SevenNet-l3i5 (machine-learned potential) predicts that KSnAs [P63/mmc] has a formation energy of -0.20 eV per atom.
DFT-PBEsol predicts that LaYAl2O6 [I-42m] (+1.6% (001) biaxial strain) has a mean atomic volume of 10.6 Å³/atom.
PET-OMat-S (machine-learned potential) gives RuAuGe2 [Pmn21] (remark: without LO-TO splitting) an ω_max(Γ) of 239 cm^-1.
DFT-PBE predicts that a two-dimensional (2D) nanosheet of MoSTe (remark: doubtful) has a valence band maximum below the vacuum level of 4.41 eV.
PET-OMat-S (machine-learned potential) predicts that KMnH3 [Pm-3m] has a formation energy of 0.00 eV per atom.
DFT-PBE predicts that ordered Ge0.5Si2.5N4 [Pm] (+2% uniaxial strain parallel to [010]) has a calculated lowest direct bandgap of 3.928 eV.
GFN1-xTB (tight binding) predicts that ordered AlSb0.25As0.75 [P-43m] (+1.5% (001) biaxial strain) has a mean atomic volume of 22.8 Å³/atom.
PBEsol+D3 predicts that Al3P2As [P3m1] has a mean atomic volume of 21.0 Å³/atom.
GW (G0W0 from PBE) predicts that ordered In0.75Al0.25P0.5As0.5 [Cm] has a calculated lowest direct bandgap of 1.254 eV.
DFT-PBE gives Zr3HfO8 [Amm2] an electron band mass of 0.86 m_0.
PBE+U gives NaScCrO4 [P21] a net magnetization of 0.29 μB/atom.
MS2 predicts that a two-dimensional (2D) nanosheet of zirconium ditelluride (uniaxial Δa/a_0 = +1% at fixed transverse dimensions, with a the shortest lattice vector) has a density of electronic states g(E) within roughly 0.2 eV on either side of the Fermi level of 0.260 states/eV per atom.
DFT-r2SCAN gives GeScSb3Te7 [P3m1] a calculated lowest direct bandgap of 0.397 eV.
rVV10 predicts that CrTi2HfN4 [Pmmm] (+1% (001) biaxial strain) has a net magnetization of 0.21 μB/atom.
DFT-r2SCAN predicts that ReSSe [P-6m2] has a density of electronic states g(E) within roughly 0.2 eV on either side of the Fermi level of 0.823 states/eV per atom.
DFT-PBE predicts that ordered Al0.5InGa0.5NAs [P2] (+0.8% uniaxial strain parallel to [010]) has a maximum first-shell bond length around indium of 2.564 Å and an average transverse strain of -0.303 %.
DFT-HSE06 gives Sn3TeSe5 [P31m] a calculated E_g of 0.88 eV.
r2SCAN+D3(BJ) gives a two-dimensional (2D) nanosheet of In6Se5S (uniaxial Δa/a_0 = +2% at fixed transverse dimensions, with a the shortest lattice vector) an electron band mass of 0.20 m_0.
DFT-PBE predicts that ordered W0.5Mo0.5 [Cmmm] (-3% (100) biaxial strain) has a maximum first-shell bond length around molybdenum of 2.717 Å and a (100) out-of-plane strain of 2.388 %.
DFT-r2SCAN gives In2AlAs2Sb [P3m1] a mean atomic volume of 28.7 Å³/atom.
PBEsol0 gives ordered GaTe0.25Se0.25S0.5 [P3m1] (-1.2% (0001) biaxial strain) a calculated lowest direct bandgap of 1.647 eV.
DFT-r2SCAN predicts that TaSiC2 [Pm] (-0.75% uniaxial strain parallel to [001]) has a mean atomic volume of 12.2 Å³/atom.
GLLB-SC predicts that GaAlO3 [R3] has an electron band mass of 0.38 m_0.
rev-vdW-DF2 gives Pb4SnSe4Te [R3m] ((0001) in-plane biaxial strain of -2.25%, no out-of-plane cell relaxation) a strain-induced change in total energy of 10.90 meV/atom and a half-trace of the in-plane stress tensor (compression negative) of -2.682 GPa.
DFT (LDA) predicts that In2B2N3P [P-6m2] (remark: doubtful) has a density of electronic states g(E) within roughly 0.2 eV on either side of the Fermi level of 0.378 states/eV per atom.
HSE06@PBE predicts that KNbS3 [R3m] has a calculated E_g of 1.39 eV.
DFT (LDA) predicts that a sheet of BiGaTe3 (on the lattice of BiSbTe3) has a calculated E_g of 0.15 eV.
WC predicts that LaAs3O8 [Cm] (under 3 GPa) has a hole effective mass (harmonic mean over directions) of 1.757 m_0.
PW91 gives Fe3Ni [Pm-3m] (remark: doubtful) a density of electronic states g(E) within roughly 0.2 eV on either side of the Fermi level of 1.976 states/eV per atom and a Fermi velocity averaged over the Fermi surface of 2.506 10⁵ m/s.
DFT (LDA) gives TiCoSi [Pnma] (-1.5% uniaxial strain parallel to [010]) a mean atomic volume of 12.3 Å³/atom.
vdW-DF gives ordered Ge0.5Si0.5O2 [C2] a formation energy of -2.25 eV per atom.
PET-OMAD-S (machine-learned potential) predicts that molybdenum monoarsenide [I41md] has a mean atomic volume of 15.9 Å³/atom.